compound & case & functional & remark & result \\
\hline
a-InGaZnO (In:Ga:Zn = 1:1:2) & O atom (neighbours Ga at 1.89 Å (which has 4 O), Zn at 1.93 Å (3 O), Zn at 2.02 Å (4 O), In at 2.59 Å (6 O); 3.14 Å from the defect) at an O vacancy holding one H (charge 0; as H on metal; the missing O was bonded to 3 In and 1 Zn; nearest metals Zn at 1.9 Å, In at 2.0 Å, In at 2.3 Å, In at 2.6 Å and Zn at 3.7 Å) & DFT (r2SCAN) & a learned potential made the glass; it may ionize in a larger cell; this form is never the stable one in HSE06 & site-projected s spin magnetisation (PAW sphere) 0.011 electrons; p component of the local spin magnetization in the PAW sphere 0.040 electrons \\
amorphous In-Ga-Zn oxide (In:Ga:Zn = 4:1:1) & O atom (neighbours In at 2.04 Å (which has 5 O), In at 2.13 Å (5 O), In at 2.30 Å (6 O); 3.77 Å from the defect) at an O vacancy holding one H (charge 0; as H on metal; the missing O was bonded to 3 In; nearest metals Ga at 2.0 Å, In at 2.3 Å, In at 2.3 Å, In at 2.6 Å and In at 3.7 Å) & LAK on r²SCAN geometries & a learned potential made the glass; the structure isn't a minimum in HSE06; it may ionize in a larger cell; this form is never the stable one in HSE06 & site-projected s spin magnetisation (PAW sphere) 0.006 electrons; p component of the local spin magnetization in the PAW sphere 0.079 electrons \\
non-crystalline InGaZnO$_{4}$ & H atom (neighbours Ga at 1.59 Å (which has 3 O), Zn at 1.88 Å (3 O); nearest O at 2.64 and 2.76 Å) at an O vacancy with one H 3.5 Å away (charge 0; as H on metal; the missing O was bonded to 1 In, 1 Ga and 2 Zn; the metals nearest to the vacant site are Zn at 1.6 Å, Ga at 2.1 Å, Zn at 2.2 Å, Zn at 2.2 Å and Zn at 3.6 Å) & DFT (r2SCAN) & a learned potential made the glass; this form is never the stable one in HSE06 & site-projected s spin magnetisation (PAW sphere) 0.001 electrons \\
a-GaZnO (Ga:Zn = 2:1) & Zn atom (neighbours O at 1.94, 1.98, 2.05, 2.22 and 2.27 Å; nearest metal Ga at 3.12 Å; 3.34 Å from the defect) at an O vacancy with one H 3.6 Å away (charge 0; as H on metal; the missing O was bonded to 2 Ga and 1 Zn; the metals nearest to the vacant site are Ga at 1.6 Å, Ga at 1.8 Å, Zn at 2.1 Å, Ga at 3.2 Å and Ga at 3.3 Å) & DFT (r2SCAN) & a learned potential made the glass; this form is never the stable one in HSE06 & site-projected s spin magnetisation (PAW sphere) 0.003 electrons; p component of the local spin magnetization in the PAW sphere 0.003 electrons; d component of the site-projected spin magnetisation (PAW sphere) 0.005 electrons \\
amorphous In-Ga-Zn oxide (In:Ga:Zn = 1:4:1) & In atom (neighbours O at 2.00, 2.05, 2.12, 2.13 and 2.56 Å; nearest metal Ga at 3.17 Å; 4.63 Å from the defect) at an O vacancy (charge +1; the missing O was bonded to 3 Ga; nearest metals Ga at 1.8 Å, Ga at 2.1 Å, Ga at 3.0 Å, Zn at 3.1 Å and Ga at 3.5 Å) & HSE06 on r²SCAN geometries & a learned potential made the glass; this form is never the stable one in HSE06 & site-projected s spin magnetisation (PAW sphere) 0.007 electrons; p component of the local spin magnetization in the PAW sphere 0.002 electrons; d component of the site-projected spin magnetisation (PAW sphere) 0.000 electrons \\
a-InGaZnO (In:Ga:Zn = 2:3:1) & O atom (neighbours Ga at 1.99 Å (which has 5 O), Ga at 2.01 Å (6 O), In at 2.17 Å (5 O), In at 2.49 Å (6 O); 2.28 Å from the defect) at an O vacancy with one H 2.3 Å away (charge 0; as H on metal; the missing O was bonded to 2 In and 1 Ga; the metals nearest to the vacant site are Ga at 1.6 Å, In at 1.9 Å, In at 3.3 Å, In at 3.4 Å and Ga at 3.6 Å) & LAK on r²SCAN geometries & a learned potential made the glass; this form is never the stable one in HSE06 & site-projected s spin magnetisation (PAW sphere) 0.006 electrons; p component of the local spin magnetization in the PAW sphere 0.078 electrons \\
a-InGaZnO (In:Ga:Zn = 1:3:6) & H atom (neighbours Ga at 1.74 Å (which has 3 O), Zn at 1.81 Å (3 O); nearest O at 2.72 and 2.82 Å) at an O vacancy holding one H (charge 0; as H on metal; the missing O was bonded to 2 Ga and 2 Zn; nearest metals Zn at 2.0 Å, Zn at 2.1 Å, Ga at 2.1 Å, Ga at 2.3 Å and Zn at 3.1 Å) & DFT (r2SCAN) & a learned potential made the glass; this form is never the stable one in HSE06 & site-projected s spin magnetisation (PAW sphere) 0.013 electrons \\
non-crystalline Ga$_{2}$O$_{3}$ & O atom (neighbours Ga at 1.79 Å (which has 3 O), Ga at 1.90 Å (5 O), Ga at 2.21 Å (5 O); 2.64 Å from the defect) at an O vacancy with one H 2.1 Å away (charge 0; as H on metal; the missing O was bonded to 3 Ga; the metals nearest to the vacant site are Ga at 1.1 Å, Ga at 1.8 Å, Ga at 3.0 Å, Ga at 3.5 Å and Ga at 3.7 Å) & LAK on r²SCAN geometries & a learned potential made the glass; this form is never the stable one in HSE06 & site-projected s spin magnetisation (PAW sphere) 0.005 electrons; p component of the local spin magnetization in the PAW sphere 0.094 electrons \\
amorphous In-Ga-Zn oxide (In:Ga:Zn = 10:1:1) & H atom (neighbours Ga at 1.64 Å (which has 4 O), In at 2.16 Å (5 O); nearest O at 2.61 and 2.66 Å) at an O vacancy holding one H (charge 0; as H on metal; the missing O was bonded to 3 In and 1 Ga; nearest metals Ga at 1.8 Å, In at 2.3 Å, In at 2.5 Å, In at 2.8 Å and In at 3.5 Å) & DFT (r2SCAN) & a learned potential made the glass; it may ionize in a larger cell; this form is never the stable one in HSE06 & site-projected s spin magnetisation (PAW sphere) 0.006 electrons \\
amorphous In-Ga-Zn oxide (In:Ga:Zn = 1:1:4) & Zn atom (neighbours O at 1.93, 1.95, 1.96 and 2.04 Å; nearest metal Zn at 2.82 Å; 4.26 Å from the defect) at an O vacancy (charge +1; the missing O was bonded to 4 Zn; nearest metals Zn at 1.8 Å, Zn at 2.1 Å, Zn at 3.1 Å, Zn at 3.2 Å and In at 3.4 Å) & LAK on r²SCAN geometries & a learned potential made the glass; it may ionize in a larger cell; this form is never the stable one in HSE06 & site-projected s spin magnetisation (PAW sphere) 0.002 electrons; p component of the local spin magnetization in the PAW sphere 0.001 electrons; d component of the site-projected spin magnetisation (PAW sphere) 0.001 electrons \\
a-InGaZnO (In:Ga:Zn = 2:1:1) & Ga atom (neighbours O at 1.79, 1.82 and 1.84 Å; H at 1.73 Å; nearest metal Zn at 3.15 Å; 1.73 Å from the defect) at an O vacancy holding one H (charge 0; as H on metal; the missing O was bonded to 2 In and 1 Ga; nearest metals In at 1.7 Å, Ga at 2.0 Å, In at 2.2 Å, Zn at 3.8 Å and In at 3.9 Å) & DFT (r2SCAN) & a learned potential made the glass; it may ionize in a larger cell; this form is never the stable one in HSE06 & site-projected s spin magnetisation (PAW sphere) 0.009 electrons; p component of the local spin magnetization in the PAW sphere 0.026 electrons; d component of the site-projected spin magnetisation (PAW sphere) 0.006 electrons \\
a-InGaZnO (In:Ga:Zn = 1:2:1) & O atom (neighbours Ga at 1.85 Å (which has 4 O), Ga at 2.03 Å (5 O), In at 2.21 Å (4 O); 3.55 Å from the defect) at an O vacancy with one H 3.4 Å away (charge 0; as H on metal; the missing O was bonded to 1 In, 2 Ga and 1 Zn; the metals nearest to the vacant site are In at 1.8 Å, Zn at 2.0 Å, Ga at 2.5 Å, Ga at 3.2 Å and Ga at 3.3 Å) & HSE06 on r²SCAN geometries & a learned potential made the glass; this form is never the stable one in HSE06 & site-projected s spin magnetisation (PAW sphere) 0.004 electrons; p component of the local spin magnetization in the PAW sphere 0.054 electrons \\
a-InGaO (In:Ga = 1:5) & O atom (neighbours Ga at 1.82 Å (which has 3 O), Ga at 1.87 Å (4 O), Ga at 1.91 Å (5 O); 3.06 Å from the defect) at an O vacancy holding one H (charge 0; as H on metal; the missing O was bonded to 1 In and 2 Ga; nearest metals Ga at 1.8 Å, Ga at 2.2 Å, In at 2.2 Å, Ga at 2.9 Å and Ga at 3.3 Å) & LAK on r²SCAN geometries & a learned potential made the glass; it may ionize in a larger cell; this form is never the stable one in HSE06 & site-projected s spin magnetisation (PAW sphere) 0.006 electrons; p component of the local spin magnetization in the PAW sphere 0.038 electrons \\
non-crystalline In$_{2}$O$_{3}$ & H atom (neighbours In at 1.92 Å (which has 5 O), In at 2.11 Å (5 O); nearest O at 2.65 and 2.67 Å) at an O vacancy holding one H (charge 0; as H on metal; the missing O was bonded to 4 In; nearest metals In at 2.4 Å, In at 2.5 Å, In at 2.5 Å, In at 2.5 Å and In at 2.6 Å) & HSE06 on r²SCAN geometries & a learned potential made the glass; it may ionize in a larger cell; this form is never the stable one in HSE06 & site-projected s spin magnetisation (PAW sphere) 0.019 electrons \\
a-GaZnO (Ga:Zn = 1:2) & Ga atom (neighbours O at 1.81, 1.82, 1.89 and 1.94 Å; nearest metal Zn at 2.86 Å; 3.39 Å from the defect) at an O vacancy holding one H (charge 0; as H on metal; the missing O was bonded to 2 Ga and 1 Zn; nearest metals Zn at 1.6 Å, Ga at 2.0 Å, Ga at 2.6 Å, Ga at 3.2 Å and Zn at 3.2 Å) & LAK on r²SCAN geometries & a learned potential made the glass; it may ionize in a larger cell; this form is never the stable one in HSE06 & site-projected s spin magnetisation (PAW sphere) 0.003 electrons; p component of the local spin magnetization in the PAW sphere 0.003 electrons; d component of the site-projected spin magnetisation (PAW sphere) 0.001 electrons \\
a-InGaZnO (In:Ga:Zn = 1:3:2) & Zn atom (neighbours O at 1.88, 1.92 and 1.93 Å; nearest metal Zn at 2.80 Å; 2.32 Å from the defect) at an O vacancy with one H 4.2 Å away (charge 0; as H on metal; the missing O was bonded to 2 In and 1 Ga; the metals nearest to the vacant site are Ga at 1.9 Å, Zn at 1.9 Å, Zn at 2.3 Å, In at 3.1 Å and Ga at 3.8 Å) & DFT (r2SCAN) & a learned potential made the glass; this form is never the stable one in HSE06 & site-projected s spin magnetisation (PAW sphere) 0.004 electrons; p component of the local spin magnetization in the PAW sphere 0.008 electrons; d component of the site-projected spin magnetisation (PAW sphere) 0.006 electrons \\
a-InGaZnO (In:Ga:Zn = 5:1:6) & O atom (neighbours Zn at 2.05 Å (which has 4 O), In at 2.15 Å (6 O), In at 2.20 Å (5 O), In at 2.31 Å (5 O); 3.27 Å from the defect) at an O vacancy holding one H (charge 0; as H on metal; the missing O was bonded to 1 In, 1 Ga and 2 Zn; nearest metals Ga at 1.6 Å, In at 2.0 Å, Zn at 2.6 Å, Zn at 2.7 Å and Zn at 2.7 Å) & DFT (r2SCAN) & a learned potential made the glass; it may ionize in a larger cell; this form is never the stable one in HSE06 & site-projected s spin magnetisation (PAW sphere) 0.006 electrons; p component of the local spin magnetization in the PAW sphere 0.050 electrons \\
a-GaZnO (Ga:Zn = 5:1) & H atom (neighbours Ga at 1.61 Å (which has 3 O); nearest O at 2.54 and 2.57 Å; H at 1.82 Å) at an O vacancy holding two H (charge +1; as two H on metals; the missing O was bonded to 2 Ga and 1 Zn; nearest metals Ga at 1.8 Å, Ga at 2.2 Å, Zn at 2.3 Å, Ga at 2.9 Å and Ga at 3.2 Å) & LAK on r²SCAN geometries & a learned potential made the glass; the structure isn't a minimum in HSE06; this form is never the stable one in HSE06 & site-projected s spin magnetisation (PAW sphere) 0.088 electrons \\
a-InGaO (In:Ga = 1:1) & H atom (neighbours Ga at 1.61 Å (which has 3 O), In at 2.07 Å (5 O); nearest O at 2.57 and 2.65 Å) at an O vacancy holding one H (charge 0; as H on metal; the missing O was bonded to 1 In and 2 Ga; nearest metals Ga at 1.8 Å, In at 2.1 Å, Ga at 2.8 Å, In at 3.5 Å and Ga at 3.7 Å) & DFT (r2SCAN) & a learned potential made the glass; it may ionize in a larger cell; this form is never the stable one in HSE06 & site-projected s spin magnetisation (PAW sphere) 0.006 electrons \\
a-InGaO (In:Ga = 1:2) & O atom (neighbours In at 2.06 Å (which has 6 O), In at 2.10 Å (5 O), In at 2.31 Å (6 O); 3.85 Å from the defect) at an O vacancy holding one H (charge 0; as H on metal; the missing O was bonded to 1 In and 2 Ga; nearest metals Ga at 1.8 Å, Ga at 1.9 Å, In at 2.5 Å, In at 3.3 Å and Ga at 3.4 Å) & HSE06 on r²SCAN geometries & a learned potential made the glass; this form is never the stable one in HSE06 & site-projected s spin magnetisation (PAW sphere) 0.005 electrons; p component of the local spin magnetization in the PAW sphere 0.053 electrons \\
a-InGaZnO (In:Ga:Zn = 5:1:3) & O atom (neighbours Zn at 1.98 Å (which has 4 O), In at 2.18 Å (5 O), In at 2.23 Å (6 O), In at 2.29 Å (5 O); 2.73 Å from the defect) at an O vacancy with one H 2.4 Å away (charge 0; as H on metal; the missing O was bonded to 2 In, 1 Ga and 1 Zn; the metals nearest to the vacant site are In at 2.0 Å, In at 2.0 Å, In at 2.6 Å, In at 3.3 Å and Ga at 3.5 Å) & HSE06 on r²SCAN geometries & a learned potential made the glass; the structure isn't a minimum in HSE06; it may ionize in a larger cell; this form is never the stable one in HSE06 & site-projected s spin magnetisation (PAW sphere) 0.013 electrons; p component of the local spin magnetization in the PAW sphere 0.050 electrons \\
a-InGaZnO (In:Ga:Zn = 2:1:2) & In atom (neighbours O at 2.08, 2.13, 2.16, 2.17 and 2.19 Å; nearest metal Ga at 3.07 Å; 2.22 Å from the defect) at an O vacancy with one H 3.3 Å away (charge 0; as H on metal; the missing O was bonded to 1 In, 1 Ga and 1 Zn; the metals nearest to the vacant site are In at 1.7 Å, Zn at 2.1 Å, In at 2.2 Å, Ga at 3.4 Å and In at 3.5 Å) & LAK on r²SCAN geometries & a learned potential made the glass; this form is never the stable one in HSE06 & site-projected s spin magnetisation (PAW sphere) 0.010 electrons; p component of the local spin magnetization in the PAW sphere 0.016 electrons; d component of the site-projected spin magnetisation (PAW sphere) 0.010 electrons \\
a-InGaO (In:Ga = 3:1) & H atom (neighbours In at 1.87 Å (which has 5 O), In at 1.92 Å (5 O); nearest O at 2.31 and 2.58 Å) at an O vacancy with one H 3.2 Å away (charge 0; as H on metal; the missing O was bonded to 4 In; the metals nearest to the vacant site are In at 1.9 Å, In at 2.0 Å, In at 2.4 Å, In at 3.8 Å and In at 3.8 Å) & LAK on r²SCAN geometries & a learned potential made the glass; it may ionize in a larger cell; this form is never the stable one in HSE06 & site-projected s spin magnetisation (PAW sphere) 0.005 electrons \\
a-InGaZnO (In:Ga:Zn = 2:1:3) & O atom (neighbours Zn at 2.00 Å (which has 4 O), In at 2.07 Å (4 O), In at 2.28 Å (6 O), In at 2.37 Å (5 O); 3.18 Å from the defect) at an O vacancy with one H 2.9 Å away (charge 0; as H on metal; the missing O was bonded to 3 In; the metals nearest to the vacant site are In at 2.1 Å, In at 2.5 Å, In at 2.6 Å, Ga at 2.7 Å and Ga at 3.1 Å) & DFT (r2SCAN) & a learned potential made the glass; the structure isn't a minimum in HSE06; it may ionize in a larger cell; this form is never the stable one in HSE06 & site-projected s spin magnetisation (PAW sphere) 0.008 electrons; p component of the local spin magnetization in the PAW sphere 0.043 electrons \\